{"compound": "monoclinic CoNb2Rh", "space_group": "C2/m", "method": "mBEEF", "remark": "doubtful: it includes the strain energy of another functional's geometry", "mixing energy relative to NbRh and NbCo in the Pmma structure [meV/atom]": 29.90}